Calculated properties

crystal & space group & method & result \\
\hline
Sc$_{2}$Pd$_{4}$Zn$_{3}$ & C2/m, no. 12 & r2SCAN & unscreened plasma energy of free electrons 4.14 eV; least unscreened plasma energy over polarisations 3.32 eV; lowest plasmon 12.15 eV; plasmonic quality −ε1/ε2 at 633 nm 0.37; sunlight absorbed by an opaque piece 39 %; daylight through a 10 nm film 31 % \\
Ta$_{4}$Mo$_{3}$ & I4/mmm, no. 139 & r2SCAN & unscreened plasma energy of free electrons 7.16 eV; least unscreened plasma energy over polarisations 6.39 eV; lowest plasmon 14.71 eV; sunlight absorbed by an opaque piece 35 %; daylight through a 10 nm film 20 %; width of hyperbolic range 0.00 eV \\